{"compound": "gas-phase ion-pair formation e⁻ + CoMe → Co⁺ + CH3⁻ + e⁻", "method": "CCSD(T)//ωB97X-D3(BJ)", "remark": "not checked against measurements; spin-contaminated", "thermochemical threshold energy at 0 K [eV]": 9.89}
{"compound": "silicon dangling bond back-bonded to one oxygen and two germanium atoms near the interface of HfO2/SiO2 on Si0.75Ge0.25(001) biaxially strained to match silicon", "system": "0.4 Å into the Si0.75Ge0.25 from interface 4, the lower (001) face of Si0.75Ge0.25 against SiO2, total charge 0, reaction: Si• + HCl → Si-Cl + H", "method": "DFT-HSE06", "remark": "one path at one site in one model; the released atom ends up bonded, not free; not checked against measurements", "forward barrier [eV]": 0.87}
{"compound": "amorphous InGaZnO4 (cooled at 270 K/ps)", "system": "In atom (bonded to 5 O at 2.04 to 2.39 Å), defect-free, quenched sample 2", "method": "r²SCAN with semicore states", "remark": "such values missed their lab check, which had only other elements; a learned potential made the glass", "quadrupole coupling C_Q of ¹¹⁵In [MHz]": 194}
{"compound": "Sc5Ge3", "space_group": "P63/mcm", "system": "r²SCAN geometry", "method": "DFT-HSE06", "ballistic conductance per area (across the (0001) plane) [×10¹⁵ S/m²]": 0.235, "ballistic conductance per area (across the (10-10) plane) [×10¹⁵ S/m²]": 0.188, "ballistic conductance per area (across the (11-20) plane) [×10¹⁵ S/m²]": 0.187, "ballistic conductance per area (across the (10-11) plane) [×10¹⁵ S/m²]": 0.226}